Simulation summary

According to r2SCAN+SOC, Pt4Rh3Ru2 in C2/m (remark: doubtful: it includes the strain energy of another functional's geometry) has an E_form of -0.03 eV/atom.
According to RPA@r2SCAN, B8P6SbAs in Amm2 has an E_form of -0.33 eV/atom.
According to HSE06, PtMo5Nb6 in Immm (remark: doubtful: it includes the strain energy of another functional's geometry) has an E_form of -0.27 eV/atom.
At the r2SCAN level, Li3AcBi2 in P-3m1 shows an E_form of -0.88 eV/atom.
At the SevenNet-0 (machine-learned potential) level, TiZrO4 in P2/c shows an E_form of -3.22 eV/atom. In experiments on TiZrO4 (Pbcn), the formation enthalpy is -2024.1 kJ/mol, or -3.4964 eV/atom (298 K).
According to LDA, Al7Cu2NiPt2 in Cm (remark: doubtful: it includes the strain energy of another functional's geometry) has an E_form of -0.43 eV/atom.
According to rVV10, ZnKP in P6_3/mmc has an E_form of -0.52 eV/atom.
At the PBEsol level, SnGe3STeSe2 in Pm shows an E_form of -0.26 eV/atom.
At the BEEF-vdW level, a sheet of HfV2SnS8 in Pm (1 layer) shows an E_form of -0.86 eV/atom.
At the LDA level, a two-dimensional crystal of TiHfSe2Te2 in Cm (1 ML) (remark: doubtful: it includes the strain energy of another functional's geometry) shows an E_form of -0.91 eV/atom.
According to PBEsol, W4Cr3CN6 in P3m1 has an E_form of -0.42 eV/atom.
According to r2SCAN, a two-dimensional crystal of Bi2Sb2SeSTe4 has an E_form of -0.25 eV/atom.
According to SevenNet-l3i5 (machine-learned potential), Ba2MgSeO6 in Fm-3m has an E_form of -2.01 eV/atom.
At the HSE06 level, Rb2Cs3I5 in C2/m shows an E_form of -1.74 eV/atom.
At the PET-OMat-S (machine-learned potential) level, PbFe in P6/mmm shows an E_form of 0.35 eV/atom.
According to PET-OMat-S (machine-learned potential), Pt7NiBa4P12 in P-1 has an E_form of -0.86 eV/atom.
At the PBEsol level, CoGa3Zr8 in P422 shows an E_form of -0.42 eV/atom.
According to r2SCAN, Co5Ta in Cmmm has an E_form of -0.03 eV/atom.
At the LDA level, half-Heusler RhHfAs (remark: doubtful: it includes the strain energy of another functional's geometry) shows an E_form of -0.97 eV/atom.
According to PBEsol, La6RhTe2 in P-62m has an E_form of -0.91 eV/atom.
At the PBEsol level, Be2Ge2P3Sb in C2 shows an E_form of -0.15 eV/atom.
At the PBEsol level, Sn2Al3FeY3 in P-62m shows an E_form of -0.61 eV/atom.
According to MACE-MPA-0 (machine-learned potential), BiCuO2 in C2/m has an E_form of -1.01 eV/atom.
According to r2SCAN+rVV10+SOC, Hf4N in Cmmm has an E_form of -0.84 eV/atom.
According to MACE-MPA-0 (machine-learned potential), ScCeSi in I4/mmm has an E_form of -0.54 eV/atom.
At the MACE-MPA-0 (machine-learned potential) level, AgAuHf in P4/mmm shows an E_form of -0.30 eV/atom.
At the r2SCAN level, Nb2CuLiSe6 in R3 shows an E_form of -0.78 eV/atom.
At the r2SCAN level, HfAgZn in I4mm shows an E_form of -0.06 eV/atom.
At the MS-B86bl level, Cu2MoCl6 in R-3 (remark: doubtful: it includes the strain energy of another functional's geometry) shows an E_form of -0.52 eV/atom.
According to PET-OMAD-S (machine-learned potential), AlPt5Mg4 in P4/mmm has an E_form of -0.87 eV/atom.
At the PET-MAD-S 1.6 (machine-learned potential) level, PbLa2Ge2 in P4/mbm shows an E_form of -0.87 eV/atom.
At the SOGGA level, AgCu8 in R-3 (remark: doubtful: it includes the strain energy of another functional's geometry) shows an E_form of 0.05 eV/atom.